First-principles data

## tetragonal (P42/nmc) phase of ZrO2 doped with Ba on 3.12% of cation sites, with 1.56% of the O sites vacant for charge compensation, epitaxially strained to the (001) plane of the polar phase at -1% biaxial strain, in its own lowest-energy orientation, single Zr31BaO63 SQS
GGA-PBEsol results
remark: not checked against measurements
mean high-frequency relative permittivity: 5.52

## tetragonal (P42/nmc) phase of Hf0.5Zr0.5O2 doped with Y on 6.25% of cation sites, with 1.56% of the O sites vacant for charge compensation, epitaxially strained to the (001) plane of the polar phase at +3% biaxial strain, in its own lowest-energy orientation, single Hf15Zr15Y2O63 SQS
GGA-PBEsol results
remark: not checked against measurements; the tetragonal cell is distorted, and is tetragonal only on average
mean high-frequency relative permittivity: 5.04